LAK on r2SCAN geometries run on amorphous ternary oxide containing gallium and zinc in a mole ratio of 5 to 1, Ga atom (bonded to 4 O at 1.82 to 1.92 Å) (the 2nd highest in coupling of 3 such), defect-free, quenched sample 6 (remark: such values missed their lab check; a learned potential made the glass) finished: quadrupole coupling C_Q of ⁷¹Ga = -14.0 MHz